DFT results

| compound | space group | case | method | remark | result |
|---|---|---|---|---|---|
| beta-Si3N4 | P63/m | B on Si's site next to a vacancy of N, on the N site with 3 Si neighbours at a mean 1.73 Å, net spin 1 μB at charge -1 and 0 μB at charge -2 | HSE06 hybrid DFT | one charge is never the lowest (negative U); the pair isn't bound at some charges | mass-weighted lattice relaxation ΔQ between the -1 and -2 charge states 5.73 amu^½ Å; maximum displacement of any atom between the q = -1 and q = -2 geometries 0.82 Å |
| m-HfO₂ | - | defect pair of an interstitial lithium atom and strontium on the hafnium site, net spin 1 μB at charge +2 and 0 μB at charge +1 | HSE06 hybrid DFT | such values missed their lab check | effective phonon energy at charge +2, +2/+1 configuration coordinate 27 meV; reorganization energy in charge state +1, from the optimized geometry of charge state +2 1.36 eV; Huang–Rhys factor for lattice relaxation after the charge-state change +2 → +1, evaluated in charge state +1 41; effective phonon energy at charge +1, +2/+1 configuration coordinate 29 meV; FWHM at 0 K of the luminescence from electron capture by a centre of charge +2 0.55 eV |
| one fluorine atom introduced into the amorphous Cu₅₀Ta₅₀ structure | - | in one cell, at the highest saddle of the easiest endless path, with nearby atoms Ta 2.12, Ta 2.17, Cu 2.27, Cu 2.32, Ta 2.34, Ta 2.66, Ta 2.72 Å away | r2SCAN meta-GGA | a learned potential made the glass | imaginary wavenumber of F with the host held fixed, lowest of its three modes 133 cm^-1; frequency of the second-lowest of the three fluorine vibrational modes with the host held fixed 273 cm^-1; vibration frequency of the stiffest of the three fluorine modes in a static host 380 cm^-1 |
| wurtzite AlN | P6₃mc, No. 186 | defect pair of an aluminum monovacancy and scandium on the aluminum site, charge -2, spin 1/2, about C1 symmetry, nucleus: Al with 4 N at 1.88 to 1.90 Å, 4.6 Å from the atom with the most spin | HSE06 hybrid DFT | the isotropic part lacks core polarization | ²⁷Al Fermi contact coupling A_iso 5.34 MHz; b(²⁷Al) = (A∥ − A_iso)/2 1.06 MHz |
| CoSi₂ | Fm-3m, No. 225 | Ca solute, rich limits set by the pure elements or spontaneous vacancies, ignoring other compounds | r2SCAN meta-GGA | this method missed its lab check; this route is in doubt | Co-rich equilibrium activation enthalpy of diffusion via V_Si, with its most stable site as the zero of energy 1.93 eV; activation energy for Si-vacancy-mediated diffusion at equilibrium under Si-rich conditions, referenced to the most stable site 2.55 eV |
| cubic Y2O3 | Ia-3 | Si on Y's site, on the Y site with 6 O neighbours at a mean 2.28 Å, net spin 0 μB at charge -1 and 1 μB at charge -2, in a metastable form at charge -1 | r2SCAN meta-GGA | it has rearranged away from the named sites; such barriers missed their lab check, and real ones can be far lower | height of the crossing point above the initial-state minimum in the configuration coordinate diagram, electron capture at q = -1 0.03 eV; electron capture barrier from Marcus theory (initial charge state -1) 0.03 eV |
| m-HfO₂(-111) fluorinated to 18.3 F per nm² | - | reaction Hf(acac)2* + 2 F* → Hf vacancy + HfF2(acac)2(g) at a top Hf atom (originally bonded to 6 F; already out on the surface, 6.3 Å from its lattice site), in a rebuilt form of the surface, 1.31 nm² cell | HSE06-D3(BJ)//r2SCAN+rVV10 | not checked against measurements; the surface has many rebuilt forms, and lower ones may exist; the surface is metastable, as it has a lower form | energy to desorb the etch product 3.80 eV |
| ordered Ga₀.₇₅Al₀.₂₅P | P-43m, No. 215 | interstitial cobalt atom, an ordered alloy | r2SCAN with HSE06 band edges | a lower state may be missing | zero-phonon transition energy for hole capture by the q = 0 defect 1.52 eV; relaxation energy for hole capture in charge state 0 0.33 eV; full width at half maximum of the emission band at 300 K for hole capture at charge 0 0.32 eV |